Calculated properties

When a Ca–Si defect pair (Ca_Al–Si_Al) in 2H-AlN (charge +1, spin 1/2, about C1 symmetry, nucleus: N with 4 Al at 1.86 to 1.90 Å, 2.79 Å from the atom with the most spin) is calculated with hybrid DFT (HSE06), the isotropic hyperfine parameter A_iso of ¹⁴N is 3.66 MHz, the ¹⁴N anisotropic hyperfine constant b (A∥ = a + 2b) is 3.18 MHz, the ¹⁴N nuclear quadrupole coupling constant is 0.10 MHz, the asymmetry parameter of the electric-field-gradient (EFG) tensor is 0.79, the Voronoi spin population of the atom is 0.055 electrons and the spin-up minus spin-down s occupation in the atom's PAW sphere is 0.002 electrons.
When substitutional Co on the B site (Co_B) in zinc-blende BN (charge +1, spin 1/2, about Cs symmetry, nucleus: N with 4 B at 1.54 to 1.57 Å, 3.97 Å from the atom with the most spin) is calculated with r2SCAN on HSE06 geometries (remark: in a test radical the isotropic part was over 25% off the all-electron value), the isotropic hyperfine parameter A_iso of ¹⁴N is 5.17 MHz and the ¹⁴N anisotropic hyperfine constant b (A∥ = a + 2b) is 1.12 MHz.
When substitutional Ag on the Ga site (Ag_Ga) in wurtzite GaN (charge 0, spin 1, about Cs symmetry, nucleus: N with 3 Ga at 1.93 to 1.95 Å and 1 Ag at 2.18 Å, with the most spin, mean of 2 alike) is calculated with r2SCAN on HSE06 geometries (remark: in a test radical the isotropic part was over 25% off the all-electron value), the isotropic hyperfine parameter A_iso of ¹⁴N is 19.9 MHz and the ¹⁴N anisotropic hyperfine constant b (A∥ = a + 2b) is 10.3 MHz.